Computed values

one O2 molecule on a freestanding h-BN monolayer with one hydrogen-passivated nanopore (a six-atom hexagon removed, 6 rim atoms, one H per rim atom), at the transition state for passing through by r²SCAN+rVV10 (remark: the molecule can also react with the sheet) => maximum guest harmonic frequency in the rigid-sheet approximation 1570 cm-1, 2nd highest harmonic wavenumber of the guest with the sheet frozen 193 cm-1, 3rd highest harmonic vibrational frequency of the guest (sheet fixed) 178 cm-1, 4th highest harmonic vibrational frequency of the guest with the sheet fixed 157 cm-1, 5th highest harmonic vibrational frequency of the guest with the sheet fixed 134 cm-1, imag. freq. along the path (fixed sheet) 106 cm-1
one B atom on free-standing monolayer h-BN with a divacancy, where it lands by r²SCAN+rVV10 => maximum guest harmonic frequency in the rigid-sheet approximation 1062 cm-1, 2nd highest harmonic wavenumber of the guest with the sheet frozen 737 cm-1, 3rd highest harmonic vibrational frequency of the guest (sheet fixed) 421 cm-1
one He atom on free-standing pristine monolayer 1T-PtSe2, at the transition state for passing through by r²SCAN+rVV10 (remark: bonds of the sheet break open) => maximum guest harmonic frequency in the rigid-sheet approximation 782 cm-1, 2nd highest harmonic wavenumber of the guest with the sheet frozen 705 cm-1, imag. freq. along the path (fixed sheet) 285 cm-1
one H atom + pristine monolayer graphene (free-standing), where it lands by r²SCAN+rVV10 => maximum guest harmonic frequency in the rigid-sheet approximation 2630 cm-1, 2nd highest harmonic wavenumber of the guest with the sheet frozen 1114 cm-1, 3rd highest harmonic vibrational frequency of the guest (sheet fixed) 1113 cm-1
single F atom on a pristine freestanding 1H-WS2 monolayer, where it lands by r²SCAN+rVV10 => maximum guest harmonic frequency in the rigid-sheet approximation 278 cm-1
one He atom on free-standing pristine monolayer InSe, at the transition state for passing through by r²SCAN+rVV10 => maximum guest harmonic frequency in the rigid-sheet approximation 611 cm-1, 2nd highest harmonic wavenumber of the guest with the sheet frozen 604 cm-1, imag. freq. along the path (fixed sheet) 274 cm-1
one S atom on free-standing monovacancy (V_C) graphene, at the transition state for passing through by r²SCAN+rVV10 => maximum guest harmonic frequency in the rigid-sheet approximation 738 cm-1, 2nd highest harmonic wavenumber of the guest with the sheet frozen 735 cm-1, harmonic wavenumber of the guest with the sheet held still (3rd highest mode, negative if imaginary) -405 cm-1
one Xe atom on free-standing graphene with a six-atom hole (one ring) whose 6 rim atoms each carry one H, at the transition state for passing through by r²SCAN+rVV10 => maximum guest harmonic frequency in the rigid-sheet approximation 159 cm-1, 2nd highest harmonic wavenumber of the guest with the sheet frozen 150 cm-1
one F atom on free-standing pristine monolayer h-BN, where it lands by r²SCAN+rVV10 => maximum guest harmonic frequency in the rigid-sheet approximation 590 cm-1, 2nd highest harmonic wavenumber of the guest with the sheet frozen 267 cm-1, 3rd highest harmonic vibrational frequency of the guest (sheet fixed) 185 cm-1
one Ar atom on free-standing monolayer 1H-MoS2 with one Mo vacancy, at the transition state for passing through by r²SCAN+rVV10 => maximum guest harmonic frequency in the rigid-sheet approximation 223 cm-1, 2nd highest harmonic wavenumber of the guest with the sheet frozen 219 cm-1, real wavenumber along the path with the sheet held still 166 cm-1
one Kr atom on free-standing graphene with a six-atom hole (one ring) whose 6 rim atoms each carry one H, at the transition state for passing through by r²SCAN+rVV10 => maximum guest harmonic frequency in the rigid-sheet approximation 195 cm-1, 2nd highest harmonic wavenumber of the guest with the sheet frozen 179 cm-1
one HF molecule on a suspended pristine bilayer of hexagonal SiO2, at the transition state for passing through by r²SCAN+rVV10 => maximum guest harmonic frequency in the rigid-sheet approximation 3733 cm-1, 2nd highest harmonic wavenumber of the guest with the sheet frozen 632 cm-1, 3rd highest harmonic vibrational frequency of the guest (sheet fixed) 575 cm-1, 4th highest harmonic vibrational frequency of the guest with the sheet fixed 254 cm-1, 5th highest harmonic vibrational frequency of the guest with the sheet fixed 192 cm-1